First-principles data

EAM (force field) gives Al₃CuTi₂ in P3m1, #156 a bulk modulus K of 77 GPa.

r²SCAN+rVV10 predicts that Pt substituting for Cu in Pd5AuCu2 in I4/mmm (1 in 8) has a density of states N(E) averaged over approximately E_F ± 0.4 eV of 0.906 states/eV per atom.

PET-OMat-S (machine-learned potential) predicts that gallium on the indium site (Ga_In) in In₂PtCa₈ in P1̄, #2 (substitution level 1/6) has a substitution energy of 0.20 eV.

PBEsol+SOC gives a neutral tantalum antisite on the vanadium site (Ta_V) in Fe₄VTa in F4̄3m, #216 (24 atoms/cell) (remark: doubtful) a density of states N(E) averaged over approximately E_F ± 0.4 eV of 1.288 states/eV per atom and a maximum absolute local orbital moment of 0.098 μB.

DFT (LDA) gives Nb substituting for Pt in PtS in P42/mmc (1 in 16) (remark: doubtful: it includes the strain energy of another functional's geometry) a substitution energy of 0.98 eV.

r²SCAN+rVV10 gives Co2AgCu2 in R-3m a density of states N(E) averaged over approximately E_F ± 0.4 eV of 0.548 states/eV per atom, a spin polarisation near the Fermi level of -51.69 % and a max. atomic spin moment m_s of 1.944 μB.

DFT (LDA) gives VMo2B2 in P4/mbm (remark: doubtful: it includes the strain energy of another functional's geometry) a heat of formation of -0.62 eV/atom.

PBEsol+D3(BJ) predicts that a neutral P vacancy (site 1 of 8) in Ga7AlP8 in Cm (32-atom cell, from the pure elements) (remark: doubtful: it includes the strain energy of another functional's geometry) has a defect formation enthalpy ΔH_f of 2.57 eV.

BEEF-vdW gives Ag₈Ge in I4/mmm, #139 a density of states N(E) averaged over approximately E_F ± 0.2 eV of 0.248 states/eV per atom.

DFT-HSE06 predicts that Ag₈Sc(110) surface in I4/mmm, #139 (slab thickness = 12.2 Å) (remark: doubtful: it includes the strain energy of another functional's geometry) has a γ_surf of 0.77 J/m^2.

r²SCAN+D3(BJ) gives a neutral sulfur vacancy defect (Vac_S) (site 2 of 6) in SnTiS₃Se in P3m1, #156 (36 atoms/cell) a mean radial displacement of the defect's first coordination shell (positive outward) of 0.010 Å and a largest displacement of a host atom of 0.677 Å.

DFT-PBEsol predicts that a neutral iron vacancy defect (Vac_Fe) in FeUSi in Pnma, #62 (24 atoms/cell) has a density of states N(E) averaged over approximately E_F ± 0.4 eV of 1.509 states/eV per atom, a spin polarisation near the Fermi level of 16.99 %, a net spin magnetic moment per cell of 7.053 μB and a max. atomic spin moment m_s of 1.153 μB.